First-principles data

## In-Ga-Zn oxide (amorphous, 5:1:6 metal atomic ratio), O atom (bonded to 3 In and 1 Zn; 3.76 Å from the defect) at an O vacancy holding one H (charge -1; as H on metal; the missing O was bonded to 1 In and 2 Zn; nearest metals Zn at 1.9 Å, Zn at 2.0 Å, In at 2.4 Å, In at 2.7 Å and Zn at 2.8 Å)
r²SCAN results
remark: not checked against measurements; a learned potential made the glass; metals trap two of the electrons, and in HSE06 such forms are almost never as stable as charge +1; without the cell's charged background, about 0.2 eV higher per unit of positive charge; with the core hole its sign may differ
initial-state O 1s binding energy relative to the average for oxygen in the defect-free film: 0.37 eV
initial-state O 1s core-level shift (CLS) from the same atom's binding energy in the pristine structure: 0.41 eV

## Si0.5Ge0.5(100)-(2×1), with one Cl on each dimer atom, surface Cl atom (bonded to Ga of the adsorbate; 0.7 Å below the adsorbate-free surface's top heavy atom) beside reacted GaMe3 (split into C2H6ClGa (with Cl from the slab, on Cl) and CH3 (on Ge)), coverage 0.82 per nm²
HSE06 ΔSCF on r2SCAN+rVV10 geometries results
remark: its lab check passed, but had no case like this; one random arrangement of the alloy; other products may be lower
Cl 2p3/2 binding energy (referenced to the vacuum level of the adsorbate-free surface, calibrated to one measured line): 203.82 eV

## a free-standing (-111) film of 6 cation layers cut from monoclinic (P21/c) Hf0.5Zr0.5O2, Hf and Zr in alternate planes, 2×1 cell, bare, doped with 1 Si for Hf per 88 Å² cell, dopants in the middle layers
one-shot HSE06 on r2SCAN+rVV10 orbitals and geometries results
remark: not checked against measurements; the k-mesh can miss a band edge
ionisation potential referenced to the higher of the two faces' vacuum levels: 7.58 eV
IE (lower-E_vac face): 7.38 eV
E_vac − E_CBM at the surface with the higher vacuum level: 2.61 eV
electron affinity of the surface with the lower vacuum level: 2.41 eV
calculated band gap E_g (counting any surface states): 4.97 eV

## amorphous In-Zn oxide (In:Zn = 1:2), In atom (bonded to 6 O; 3.30 Å from the defect) at interstitial H (charge -1; as H on metal; nearest metals Zn at 1.6 Å, Zn at 1.7 Å, Zn at 3.2 Å, Zn at 3.2 Å and Zn at 3.2 Å)
LAK on r2SCAN geometries results
remark: such values missed their lab check, which had only other elements; a learned potential made the glass; usually not the lowest form at this charge
¹¹⁵In NQCC (C_Q): 122 MHz

## α-Bi2Te3, Pt_i defect
r2SCAN+rVV10 with HSE06 band edges results
remark: a lower state may be missing; a further charge may be stable; this method missed its lab check
stable dopant charge state q (the only one): 0.00 e

## As vacancy near the Al2O3/Ga-terminated GaAs(001) interface, site 1.7 Å inside GaAs from interface 1, where the upper (001) face of GaAs, terminated by cations, meets Al2O3, with 4 Ga nearest neighbours
HSE06 results
remark: one site in one model; one charge is only metastable; the defect moves or rebonds away from this site; includes a wider rearrangement of the stack; not converged with the cell's size; this method missed its lab check
(-1/-2) charge transition level above the VBM of amorphous Al2O3: 4.25 eV
(-1/-2) charge transition level below the CBM of amorphous Al2O3: 1.19 eV

## InF3(01-12) slab, reaction In* + 3 F* + 2 PEt3(g) → In vacancy + InF3(PEt3)2(g) at a top In atom (originally bonded to 6 F), cell area 1.17 nm²
RPBE//r2SCAN+rVV10 results
remark: not checked against measurements
energy of the overall reaction per atom removed: 1.41 eV

## gaseous V(SH)2, name: bis(sulfanyl)vanadium
binary-encounter-Bethe (BEB) theory on G0W0 levels//ωB97X-D3(BJ) results
remark: not checked against measurements
electron-impact total ionization cross section (TICS) at 10 eV: 0.122 Å²
electron-impact total ionization cross section (TICS) at 12 eV: 1.38 Å²
electron-impact total ionization cross section (TICS) at 15 eV: 3.48 Å²
electron-impact total ionization cross section (TICS) at 20 eV: 6.55 Å²
electron-impact total ionization cross section (TICS) at 30 eV: 10.3 Å²
electron-impact total ionization cross section (TICS) at 50 eV: 12.7 Å²

## Sc-V co-doped m-Hf0.5Zr0.5O2 (P21/c), 9.38 cat% Sc and 9.38 cat% V, fully relaxed, single Hf13Zr13Sc3V3O64 SQS
r2SCAN+rVV10 results
remark: not checked against measurements
energy relative to the polar orthorhombic Pca2_1 phase: -27.9 meV per formula unit

## Si(100)-(2×1), with one NH2 and one H on each dimer, and every NH2 on the same side of the row, band of the rock of NH2 bonded to Si (3 modes per cell) at the reacting site after the step N-H* + MoO2Cl2 → N-MoO2Cl* + HCl, 1.2 nm² cell
r2SCAN+rVV10 results
remark: the product may have lower forms
ω_harm (lowest mode of the band): 834 1/cm
ν̃_harm of the band's highest-wavenumber component: 872 1/cm
harmonic frequency ω seen with the IR field perpendicular to the surface plane: 841 1/cm
harmonic vibrational wavenumber for polarisation in the surface plane: 848 1/cm

## a-SiO2 with a low mass density, reaction Si-O + HCl → Si-Cl + H-O of one molecule with one Si-O bond, one scissile bond of 1.62 Å selected for a low-lying transition state, with 4 O around the target Si and 2 Si around the leaving O, whose other bond is at 129° to it
r2SCAN on r2SCAN+rVV10 geometries results
remark: barely checked against measurements; the glass is a bond-switching model; probably about 0.2 eV too low, to judge by coupled cluster on molecules; the attacked bond doesn't fully break
transition-state energy relative to the gas-phase molecule and pristine glass: 0.83 eV
E_TS − E(lowest state of the molecule beside the bond): 0.98 eV

## baddeleyite (ZrO2), Ca_Zr–Ti_Zr center, charge -1, spin 1/2, about C1 symmetry, nucleus: Ti with 6 O at 1.84 to 2.15 Å, part of the defect, 2.83 Å from the atom with the most spin
HSE06 results
remark: transition-metal guests' couplings missed their lab check; this charge is never the stable one
isotropic HFCC of titanium-47: 2.14 MHz
dipolar hyperfine constant T for ⁴⁷Ti (A∥ = a_iso + 2T): -0.11 MHz

## amorphous In-Ga oxide (In:Ga = 2:1), Ga atom (bonded to 4 O; 3.32 Å from the defect) at interstitial H (charge -1; as a hydroxyl; nearest metals In at 2.4 Å, In at 2.5 Å, In at 2.5 Å, In at 2.9 Å and Ga at 3.2 Å)
r²SCAN results
remark: not checked against measurements; a learned potential made the glass; it may ionize in a larger cell; metals trap two of the electrons, and in HSE06 such forms are almost never as stable as charge +1; includes a lasting rearrangement of the glass; without the cell's charged background, about 0.2 eV higher per unit of positive charge; with the core hole its sign may differ
initial-state Ga 1s binding energy relative to the average for gallium in the defect-free film: 0.22 eV
initial-state Ga 1s core-level shift (CLS) from the same atom's binding energy in the pristine structure: 0.25 eV

## HfZrO4 (space group Pc), Sr on Hf's site next to Ta on Hf's site, polar orthorhombic phase, Hf and Zr in alternate (001) planes, charge 0, spin 1/2, about C1 symmetry, nucleus: Ta with 7 O at 1.85 to 2.28 Å, part of the defect, 3.74 Å from the atom with the most spin
DD-PBE0 on HSE06 geometries results
remark: transition-metal guests' couplings missed their lab check; this charge is never the stable one; the PAW potential made test molecules' isotropic parts too large; the isotropic part lacks core polarization
A_iso(¹⁸¹Ta): -0.32 MHz

## Ge, S_Ge–S_Ge center, charge state +2, D3d symmetry, experimental lattice parameters
RPBE results
mean S–Ge distance over 3 neighbors of the other S of the defect pair in a 64-site cell with one k-point: 2.387 Å
average S–Ge bond length over 3 bonds to one of the defect's two S atoms in a 64-site supercell with one k-point: 2.387 Å

## SiC (space group P63mc), recoiling C atom, 4H polytype, on one of the polytype's inequivalent sites, bonded to 4 Si, 192-atom cell at 0 K, kicked along [-1 0.52 0.48 0.73], 45° from pointing at a bonded neighbour, on a line that passes 0.9 Å from the Si atom 4.3 Å ahead, one trajectory after a recoil of 27.1 eV
r2SCAN molecular dynamics results
ΔE_pot at 269.86 fs (relative to the pristine crystal): 17.06 eV
ΔE_pot at 407.57 fs (relative to the pristine crystal): 14.93 eV

## reaction IrCp(CO)2* → IrCp(CO)* + CO* on Ir(111) precovered with 7.4 O per nm², A = 1.61 nm²
RPBE//rev-vdW-DF2 results
remark: it binds differently on the clean surface
ΔE_TS relative to the clean surface (gas-phase reference for both): 1.20 eV

## lone Ti adatom on stepped Hf(0001) at the B step (triangular microfacet)
RPBE results
remark: the same calculation in r2SCAN+rVV10 missed its lab check on metal adatoms; functionals disagree on its spin
adsorption energy of the adatom attached to the step from the lower terrace, free-atom reference (negative = bound): -4.470 eV

## β-ZrF4(100) plus one ZrF4 formula unit, reaction Zr* + 4 F* + HI(g) → ZrF3I(g) + HF(g) at the added Zr atom (originally bonded to 6 F), cell area 1.54 nm²
r2SCAN+rVV10 results
remark: this method missed its lab check on which materials etch
energy of the overall reaction per atom removed: 2.34 eV

## H-covered Ru(0001) (θ = 1 ML, fcc sites), surface Ru atom (bonded to 3 H and 9 Ru, and to Al of the adsorbate; 0.1 Å above the adsorbate-free surface's top heavy atom) beside intact adsorbed Al(NMe2)3, surface concentration Γ = 0.99 nm⁻²
r2SCAN on r2SCAN+rVV10 geometries results
remark: a bond of the surface opens
ground-state partial charge on Ru from Bader analysis: -0.11 e
Bader charge of Ru with the core hole (hole charge included): -0.41 e

## single interstitial Mg atom in a-SiOCN:H with 11% H, midgap Fermi level
DD-PBE0 on r2SCAN geometries results
remark: not checked against measurements; the glass is a bond-switching model; no lower charge was tried
charge state with the lowest formation energy: 0.00 e

## O vacancy near the HfO2/In-terminated InP(001) interface, 3.3 Å into the amorphous HfO2 from interface 1, the upper cation-terminated (001) face of InP against HfO2, at a site bonded to 4 Hf
HSE06 results
remark: one site in one model
total spin magnetisation in charge state +2: 0.00 Bohr magnetons
shortest Hf-Hf distance across the vacancy in charge state +2: 3.19 Å

## GeSe (amorphous), reaction Ge-Se + H2O → Ge-OH + H-Se of one molecule with one Ge-Se bond, single typical bond, r = 2.37 Å, nearest neighbors 2 Se + 2 Ge for the attacked Ge and 2 Ge for the leaving Se, θ(Ge–Se–Ge) = 107°
r2SCAN+rVV10 results
remark: a learned potential made the glass; the highest of 2 saddles
zero-point energy correction to the transition-state energy relative to the free gas and the empty glass: 0.01 eV

## BP (F-43m) with Mg replacing 1.56% of the B atoms (6.7×10²⁰ cm⁻³), neutral dopants in a periodic supercell, undoped r2SCAN lattice parameters, without SOC
LAK on r2SCAN geometries results
remark: not checked against measurements; its carriers are neither clearly free nor bound; the valence band edge is ill-defined
calculated average in-gap impurity band energy relative to the VBM: 0.09 eV
calculated in-gap impurity band minimum (energy above the VBM): -0.06 eV
calculated maximum energy of the in-gap impurity band (IB), referenced to E_v: 0.29 eV
fractional occupation of the impurity band in the band gap: 76 %
proportion of the impurity-induced gap states residing on magnesium: 4 %
in-gap IB weight on the NN atoms of Mg: 30 %